[PBE0-D3(BJ)//ωB97X-D3(BJ)] reactant complex of the gas-phase reaction HfCp2Cl2 + Si(NH2)4 → Hf(NH2)CpCl2 + Si(NH2)3(cyclo[CHCHCHCHCH]), singlet; second reactant: a molecular model of an amino group; surface modeled: silicon nitride (remark: not checked against measurements): H_rel (298 K, separated reactants as zero) = -29.0 kJ mol⁻¹
[PBE0-D3(BJ)//ωB97X-D3(BJ)] initial complex of SiH2ClCH3 with AlH3 on the gas-phase ligand-exchange pathway to SiH3Cl + AlH2(CH3), spin multiplicity 1 (remark: not checked against measurements): H_rel (298 K, separated reactants as zero) = -41.6 kJ mol⁻¹
[PBE0-D3(BJ)//ωB97X-D3(BJ)] reactant complex of the gas-phase ligand exchange Sb(N(CH3)2)3 + AlCl3 → Sb(N(CH3)2)2Cl + Al(N(CH3)2)Cl2, spin multiplicity 1 (remark: not checked against measurements): H_rel (298 K, separated reactants as zero) = -184.7 kJ mol⁻¹
[ωB97M-V//ωB97X-D3(BJ)] entrance-channel complex of the protolysis SnCl4(g) + (CH3)3CNH2(g) → Sn((CH3)3CNH)Cl3(g) + HCl(g), spin multiplicity 1 (remark: not checked against measurements): H_rel (298 K, separated reactants as zero) = -65.9 kJ mol⁻¹